Computed values

hexagonal lanthanum oxide, O vacancy neighboring Hf substituting for La, charge -2, spin 3/2, on the O site with 4 La at a mean 2.39 Å, about C3v symmetry, nucleus: La with 6 O at 2.39 to 2.97 Å, with the most spin, mean of 3 alike by HSE06 (remark: hardly checked against measurements for such a metal; the ground state is unsure; the orbital term is left out, and may be large; the isotropic part lacks core polarization) → A_iso(¹³⁹La) 62.5 MHz, ¹³⁹La dipolar hyperfine term A_dip (A∥ = A_iso + 2A_dip) 5.71 MHz
bilayer of SnSSe (Se-Sn-S from the bottom) on SnSe2 in AbC CaB stacking, bottom-up stacking notation, uppercase anions, strained into a commensurate 1×1 cell by optB86b-vdW (remark: not checked against measurements; sensitive to the choice of valence shells) → bilayer energy minus that of the AbC AbC stacking sequence 93.52 meV per unit cell, spacing of the atomic planes bounding the van der Waals gap 3.744 Å
gas-phase dissociative ionization e⁻ + HfMe(NMe2)2 → HfMe(NMe2) + NMe2⁺ (rearranged) + 2 e⁻ by PBE0-D3(BJ)//ωB97X-D3(BJ) (remark: not checked against measurements; the spin-orbit correction may lower a closed shell slightly too much) → thermochemical onset at 0 K 9.79 eV
iridium monosilicide (IrSi) in No. 62, Cd substituting for Si by PBEsol on r2SCAN geometries (remark: not checked against measurements) → dissolution energy of Cd with elemental bulk Cd and Si as reference states 2.81 eV
wz-GaN:Zn,Mo with 25% Zn and 8.33% Mo as percentages of all cation sites, fully relaxed, single Ga32Zn12Mo4N48 SQS by HSE06 on r2SCAN+rVV10 geometries (remark: this method missed its lab check; an electronic state is unsure; a structure has almost no gap, so the k-mesh may be too coarse) → computed energy gap (counting any defect levels) 0.68 eV
reaction Co(Me-amd)2* + H* → Co(Me-amd)* + HMe-amd* on Co/Si-terminated CoSi(100) precovered with 10.2 H per nm², 1.56 nm² cell, HMe-amd: N,N'-dimethylacetamidine, Me-amd: N,N'-dimethylacetamidinate by harmonic transition-state theory on rev-vdW-DF2 (remark: this method missed its lab check on clean surfaces' barriers; a lower minimum lies just before the saddle; DFT didn't follow the whole path; may be too fast, as any rise to the separated fragments isn't counted) → log10(kf/s⁻¹) at 200 °C, per site at unit coverages 0.6, log10(kf/s⁻¹) at 300 °C, per site at unit coverages 2.9, log10(kf/s⁻¹) at 400 °C, per site at unit coverages 4.5
Cl-covered Si(100)-p(2×1) with all dimers doubly occupied (one Cl per dimer Si), C atom (in CH2O; bonded to 2 H and O, and to Si of the surface) of reacted HCHO (inserted into a surface Si-Si bond), coverage 0.85 × 10¹⁴ cm⁻² by PBEsol ΔSCF on r2SCAN+rVV10 geometries (remark: other products may be lower) → C 1s core-level binding energy (CLBE, from the surface's pre-adsorption vacuum level, aligned to one measured peak) 290.87 eV
bare zinc-blende ZnS(110), C atom (bonded to 3 H and C; one of 2 alike) of intact adsorbed acetylacetone (enol), coverage 0.82 × 10¹⁴ cm⁻² by r2SCAN ΔSCF on r2SCAN+rVV10 geometries (remark: not checked against measurements) → C 1s core-level shift relative to C bonded to 3 H and C in gas-phase Hacac, averaged over 2 such atoms 0.11 eV, initial-state part of the C 1s shift (relative to C bonded to 3 H and C in gaseous Hacac, a mean over 2 such atoms) 1.27 eV, final-state (screening) part of the C 1s shift (relative to C bonded to 3 H and C in gaseous Hacac, a mean over 2 such atoms) -1.16 eV
amorphous oxide with a metal composition of In:Ga:Zn = 2:1:3, O atom (neighbours Ga at 1.95 Å (which has 5 O), Zn at 2.11 Å (3 O), In at 2.34 Å (5 O), In at 2.36 Å (6 O), In at 2.46 Å (5 O); 2.1 Å from the defect) at an O vacancy (charge 0; the missing O was bonded to 2 In and 1 Zn; nearest metals Zn at 1.3 Å, In at 2.1 Å, In at 2.2 Å, Ga at 2.9 Å and Ga at 3.0 Å), 1 eV broadening applied, energy calibrant: measured ZnO peak by LAK with a full core hole on r2SCAN geometries (remark: not checked against measurements; a learned potential made the glass) → O K-edge XAS peak cross-section (1st of 3 peaks) 1.02 Mb, σ_peak (O K-edge, 2nd of 3 peaks) 0.70 Mb, peak absorption cross section σ_peak at the oxygen K edge (3rd peak out of 3) 0.47 Mb
iridium (Ir) in No. 225, (110) face, unreconstructed surface by LDA on rescaled PBEsol geometries (remark: not checked against measurements) → electron work function 5.30 eV [measured: Ir (phase not stated): work function = 5.42 eV ((110) face, recommended literature value)]
o-hafnium oxide in No. 29, F substituting for O neighboring C substituting for O, charge 0, spin 1/2, on the O site with 3 Hf at a mean 2.10 Å and the O site with 4 Hf at a mean 2.18 Å, about C1 symmetry, nucleus: F with 3 Hf at 2.19 to 2.29 Å and 1 O at 2.44 Å, part of the defect, 2.79 Å from the atom with the most spin by HSE06 (remark: this charge is never the stable one; the electron may be partly the host's own) → site spin magnetisation (Voronoi-cell integration) 0.001 electrons
aqueous cleavage of the Sn-O bond of Sn(OH)3-OGa(OH)2(H2O) (a cluster model of an oxide of In, Ga, Zn or Sn, such as IGZO or ITO) by HF with H3O⁺, 3 extra explicit H2O, [preassociated etchant] = 1 M, via initial coordination of the entering group to the metal by PBE0-D3(BJ)/SMD//B3LYP-D4 (remark: this method missed its lab check; includes the metal's uptake of water; the metal may hold too few waters; forms with a further bridge, which can be much lower, were left out) → G(reactant complex) − G(separated reactants) at 25 °C -85.5 kJ/mol, activation free energy from the separated reactants to the first transition state (Sn–F bond formation) at 25 °C -60.8 kJ/mol, relative free energy of the bond-intact second intermediate bearing a new non-aqua ligand on the metal (25 °C, sum of isolated reactants set to zero) -69.2 kJ/mol, Gibbs free energy of TS3 (Sn-O bond cleavage) relative to the separated reactants at 25 °C -51.1 kJ/mol
rutile tin dioxide, Co substituting for Sn, charge 0, spin 1/2, about D2h symmetry, nucleus: Sn with 6 O at 2.06 to 2.09 Å, 3.68 Å from the atom with the most spin, mean of 4 alike by PBEsol on HSE06 geometries → site spin magnetisation (Voronoi-cell integration) 0.000 electrons
reaction Ru(dmpd)2* → Ru(dmpd)* + dmpd* on Ru(10-15) precovered with 5.9 O per nm², 1.69 nm² cell, dmpd: 2,4-dimethylpentadienyl by r2SCAN+rVV10//rev-vdW-DF2 (remark: the same calculation in rev-vdW-DF2 missed its lab check on clean surfaces' barriers; the layer rearranges into a higher form than its reference, and a lower one may exist; the search may have missed a lower arrangement of the layer; only an estimate, as no saddle converged; DFT didn't follow the whole path) → forward barrier Ea,fwd, referenced to the adsorbed reactant 0.68 eV, Ea,app (from the gas-phase reactant) -2.71 eV
diamond-cubic germanium, C on a lattice site neighboring Bi on a lattice site, at the measured lattice, charge 0, spin 1/2, about C3v symmetry, nucleus: C with 3 Ge at 2.03 to 2.04 Å and 1 Bi at 2.56 Å, part of the defect and with the most spin by HSE06 → smallest-magnitude principal value of the ¹³C hyperfine tensor 151 MHz, ¹³C hyperfine tensor eigenvalue with the second-largest absolute value 151 MHz, A(¹³C) principal value (largest in magnitude) 246 MHz, core-polarization contribution to the ¹³C isotropic hyperfine coupling constant -36.8 MHz
initially bare Si0.5Ge0.5(100), with buckled dimers (p(2×2)), after adsorbing 13.1 O per nm², reaction O(g) → O(surface), 1.23 nm² cell by RPBE//r2SCAN+rVV10 (remark: r2SCAN+rVV10 missed its lab check on metals; a rebuilt layer, which a real surface needn't reach; one random arrangement of the alloy) → ΔEr averaged over coverage from 0 to this value -6.47 eV
HfZrO4 in Pc, C on O's site next to Y on Hf's site, polar orthorhombic phase, Hf and Zr in alternate (001) planes, charge 0, spin 1/2, on the O site with 2 Hf and 2 Zr at a mean 2.19 Å, about C1 symmetry, nucleus: O with 2 Zr at 1.99 to 2.15 Å and 1 Y at 2.25 Å, 2.62 Å from the atom with the most spin by r2SCAN on HSE06 geometries (remark: this charge is never the stable one) → site spin magnetisation (Voronoi-cell integration) 0.036 electrons
transition state for Cl penetration into the Si-terminated NbSi2(10-12) surface, 1.0 Cl atoms per nm², between the lowest-energy site up to 2.15 Å below the surface and the lowest-energy site 2.15–4.3 Å below it by rev-vdW-DF2 (remark: the saddle leads to a state with a displaced host atom) → Cl z-coordinate relative to the top atoms of the clean slab (positive towards vacuum) -3.30 Å, minimum Cl–Si interatomic distance 2.30 Å, minimum Cl–Nb interatomic distance 2.47 Å, Cl Bader charge -0.88 e
5-atom tungsten nucleus on the clean GaN(10-10) surface, lowest-energy structure found, unreacted with the surface by rev-vdW-DF2 (remark: the same calculation in r2SCAN+rVV10 missed its lab check; the intact adatom is only metastable; a larger cell may hold a lower, longer shape; rests on an intact structure that is metastable against reacting with the surface) → energy per atom to break the cluster up completely into isolated adatoms on the surface 1.30 eV, adatom detachment energy (one atom, final state an isolated adatom) 2.12 eV
gaseous CaF2, name: calcium difluoride by binary-encounter-Bethe (BEB) theory on G0W0 levels//ωB97X-D3(BJ) (remark: this method missed its lab check) → maximum total ionisation cross section by electron impact 5.55 Å²
Hf at the Σ5 (001) twist grain boundary in fcc Rh, one solute atom per 0.72 nm² by r2SCAN (remark: not checked against measurements) → free-surface segregation energy, ΔE_seg^FS, relative to substitutional solute in bulk Rh, with the solute where cleavage leaves it (negative = segregation favored) -0.09 eV
reaction Hf(CH3)(NH3)Cp2* → Hf(NH3)Cp2* + CH3* on Hf/N-terminated HfN(100) by harmonic transition-state theory on rev-vdW-DF2 (remark: this method missed its lab check on barriers; only an estimate, as no saddle converged) → log10 of the rate constant of the forward reaction in s⁻¹ at 200 °C 7.6, log10 of the rate constant of the forward reaction in s⁻¹ at 300 °C 8.6, log10 of the rate constant of the forward reaction in s⁻¹ at 400 °C 9.2, lg(k_rev/s⁻¹) at 300 °C, site-normalised, unit coverages -1.5
amorphous SiO2 bearing 2.1 trimethylsiloxy groups and 2.1 OH groups per nm², etch step (*O)3Si(OH) + HF(g) + NH3(g) → (*O)2SiF(OH) + *OH + NH3(g) (HF breaking the Si-O back bond, with NH3 as the proton's relay), at the Si atom initially coordinated to four O atoms at 1.60, 1.61, 1.62 and 1.65 Å, breaking the 1.61 Å bond, 1.45 nm² supercell by r2SCAN+rVV10 (remark: this method missed its lab check on barriers; a lower path may exist; a proton is already shared or passed in the adsorbed state; one patch of a glass that a learned potential made; one site of one small amorphous model) → activation barrier relative to the adsorbed reactants 1.64 eV
reaction of adsorbed Al(CH3CH(CH2)CH3)2 with adsorbed RuCl2(CO)3 to give adsorbed Al(CH3CH(CH2)CH3)2Cl and RuCl(CO)3 on the Al/Ru-terminated (110) surface of RuAl by harmonic transition-state theory on optB88-vdW//rev-vdW-DF2 (remark: the same calculation in rev-vdW-DF2 missed its lab check on barriers; the saddle has no imaginary mode on a rigid slab) → log10(kf/s⁻¹) at 200 °C, per site at unit coverages 12.2, log10(kf/s⁻¹) at 300 °C, per site at unit coverages 12.2, log10(kf/s⁻¹) at 400 °C, per site at unit coverages 12.2, lg(k_rev/s⁻¹) at 300 °C, site-normalised, unit coverages 5.7
non-crystalline Zn2SiO4, reaction Zn-O + HF → Zn-F + H-O of one molecule with one Zn-O bond, one typical site with d(Zn–O) = 1.95 Å, CN(attacked Zn) = 4 O, CN(leaving O) = 1 Si + 2 Zn, angles at O = 109° and 135° to this bond by transition-state theory on r2SCAN+rVV10 (remark: not checked against measurements; a learned potential made the glass; other bonds change too; may be several orders of magnitude too high; the search is unsure in glasses with a metal; includes the molecule's move from another atom, where it may react more easily; rough, as the saddle's unstable mode wasn't resolved; the attacked bond doesn't fully break; a higher saddle may lie on the way; no tunnelling or back reaction) → log10 rate coefficient (s⁻¹, molecule already at the bond, 25 °C) -4.5
tetragonal (P42/nmc) HfO2 with Y on 12.5% of the cation sites and compensating vacancies on 3.12% of the O sites, clamped to the polar phase's (001) plane at -2% biaxial strain, in its own lowest orientation, one quasi-random Hf28Y4O62 cell by PBEsol (remark: the same calculation in r2SCAN+rVV10 missed its lab check; the tetragonal cell is distorted, and is tetragonal only on average) → average clamped static dielectric constant 30.3, out-of-plane static dielectric constant at fixed strain, with the fourfold axis along the film normal 26.6, lowest principal static κ at fixed strain 26.1, middle principal static relative permittivity at fixed strain 28.7, largest principal static relative permittivity ε^S 36.0
non-crystalline GeSe, one H2O molecule, at one cell's bottleneck, in a ring of 8 Ge and 6 Se atoms, centred 2.29 Å from the nearest atom of the undisturbed glass, closest contact O to Ge 2.09 Å by r2SCAN+rVV10 (remark: not checked against measurements; a learned potential made the glass; a lower path may be missing) → permeation barrier (highest point on the lowest-barrier path through the glass, relative to the free gas) 0.54 eV, bottleneck energy of the easiest diffusion path through the glass, relative to the most stable site 1.08 eV, ZPE correction to the permeation barrier 0.06 eV
a-InZnO (In:Zn = 1:2), Zn atom (bonded to 4 O; 2.64 Å from the defect) at interstitial H (charge +1; as a hydroxyl; nearest metals Zn at 2.4 Å, Zn at 2.4 Å, Zn at 2.5 Å, Zn at 2.6 Å and In at 2.8 Å) by r2SCAN (remark: not checked against measurements; a learned potential made the glass; without the cell's charged background, about 0.2 eV higher per unit of positive charge; with the core hole its sign may differ) → Zn 1s binding energy shift in the initial-state approximation, relative to the Zn mean in the pristine film 0.00 eV, initial-state Zn 1s core-level shift (CLS) from the same atom's binding energy in the pristine structure 0.09 eV
erbium-doped HfO2 in the polar Pca2_1 phase, Er on 6.25% of cation sites with compensating V_O on 1.56% of O sites, (111) film, εxx = εyy = +2%, single SQS cell (Hf30Er2O63) by r2SCAN+rVV10 → mean anion polar displacement (fluorite reference) 0.249 Å, average in-plane stress (positive = tensile, negative = compressive) 6.6 GPa
N2H4* → 2 NH2* on Cl-precovered Mo(110) (5.3 Cl/nm²), 1.12 nm² surface supercell by rev-vdW-DF2 (remark: not checked against measurements) → ΔrE for separately adsorbed species -2.28 eV
Ta(CH3)3Cl2 + CF3 → Ta(CH2)(CH3)2Cl2 + CHF3 (abstraction, gas phase) by ωB97M-V//ωB97X-D3(BJ) (remark: this method missed its lab check on transition metals' reaction enthalpies) → enthalpy of reaction at 298 K -38.3 kJ/mol, Gibbs free energy of reaction at 100 °C and 1 bar -42.7 kJ/mol, Gibbs free energy of reaction at 200 °C and 1 bar -44.0 kJ/mol, Gibbs free energy of reaction at 300 °C and 1 bar -45.3 kJ/mol, Gibbs free energy of reaction at 400 °C and 1 bar -46.6 kJ/mol
polar orthorhombic (Pca21) HfO2 with Sc on 6.25% of the cation sites and W on 3.12% of the cation sites, stress-free, one quasi-random Hf29Sc2WO64 cell, uniform polarization reversal with oxygen crossing the cation planes, through Pbcm by HSE06 on r2SCAN+rVV10 geometries → computed energy gap (at the transition state) 3.86 eV